DFT results

- Ag1 Cd2 In1 S4 [#8]: r²SCAN+rVV10 and r²SCAN elastic constant (C44) 13.4 GPa, elastic constant (C55) 15.6 GPa, elastic constant (C66) 12.7 GPa, elastic constant (C15) 7.4 GPa, elastic constant (C25) -0.3 GPa, elastic constant (C35) 1.4 GPa
- AgZnF5 [P-1]: DFT-r2SCAN highest phonon frequency 630 cm-1, highest longitudinal phonon frequency at gamma 630 cm-1, mean phonon frequency 257 cm-1, Debye temperature of the mean phonon frequency 493 K, widest phonon gap 27 cm-1, zero point energy 47.8 meV/atom
- novgorodovaite (Ca2(C2O4)Cl2·2H2O), 300 K: DFT-r2SCAN frequency below which heat is carried in 100 nm grains (50%) 78 cm-1, frequency below which heat is carried in 100 nm grains (90%) 170 cm-1
- Ag2HgGeTeSe3 [Cm]: r²SCAN with spin–orbit coupling (remark: The undoped crystal's own electrons and holes change the coefficient by 10 μV/K or more up to 10¹⁹ per cm³ at 300 K, up to 10²⁰ at 600 K and up to 10²⁰ at 900 K, and the second set's often at heavier doping and lower temperature too. Those values, of which some even have their sign reversed, hang on the gap, and on giving electrons and holes the same relaxation time. r2SCAN usually makes a gap too narrow. HSE06 gives these bands a gap of 0.35 eV) undoped conductivity over relaxation time (300 K) 0.59 ×10¹⁸ per Ω m s, undoped conductivity over relaxation time (600 K) 1.8 ×10¹⁸ per Ω m s, undoped conductivity over relaxation time (900 K) 3.6 ×10¹⁸ per Ω m s
- Bi2 S3 [#167], conduction-band electrons: r²SCAN with spin–orbit coupling (remark: The undoped crystal's own electrons and holes change the coefficient by 10 μV/K or more up to 10¹⁸ per cm³ at 600 K and up to 10¹⁹ at 900 K, and the second set's often at heavier doping and lower temperature too. Those values, of which some even have their sign reversed, hang on the gap, and on giving electrons and holes the same relaxation time. r2SCAN usually makes a gap too narrow. HSE06 gives these bands a gap of 0.86 eV) Seebeck coefficient at 600 K (doping 1e+18 per cm³) -584 μV/K, Seebeck coefficient at 600 K (doping 1e+19 per cm³) -497 μV/K, Seebeck coefficient at 600 K (doping 1e+20 per cm³) -301 μV/K, Seebeck coefficient at 600 K (doping 1e+21 per cm³) -116 μV/K
- Cl6 Cs2 Ge1 [#225], conduction-band electrons: r²SCAN with spin–orbit coupling Seebeck coefficient at 300 K (doping 1e+18 per cm³) -432 μV/K, Seebeck coefficient at 300 K (doping 1e+19 per cm³) -239 μV/K, Seebeck coefficient at 300 K (doping 1e+20 per cm³) -85 μV/K, Seebeck coefficient at 300 K (doping 1e+21 per cm³) -20 μV/K
- ordered Zr0.5Ti0.5O2 [#88], conduction-band electrons: HSE06 with spin–orbit coupling highest power factor over relaxation time (300 K) 22 ×10¹⁰ W/(m K² s), highest power factor over relaxation time (600 K) 42 ×10¹⁰ W/(m K² s), highest power factor over relaxation time (900 K) 49 ×10¹⁰ W/(m K² s)
- CaY2ZrO6 [R3]: DFT-HSE06 electronic permittivity 3.66, refractive index 1.91, birefringence 0.049, reflectance below the gap 0.098, electronic polarisability 15.8 Å³ per formula unit
- ordered SnSe0.5S0.5 [#31]: r²SCAN+rVV10 (remark: without LO-TO splitting) highest zone-center phonon 263 cm-1
- Al2CTe [I-42d]: HSE06 with spin–orbit coupling undoped Seebeck coefficient with scattering by density of states (900 K) -719 μV/K
- Ge1 Ir1 Mn1 Ti1 [#216]: DFT-r2SCAN mean longitudinal polar phonon 41 meV
- Ag1 Cd3 F20 Zr3 [#176]: DFT-r2SCAN (remark: has imaginary modes) most imaginary phonon frequency -43 cm-1, highest phonon frequency 633 cm-1, highest longitudinal phonon frequency at gamma 633 cm-1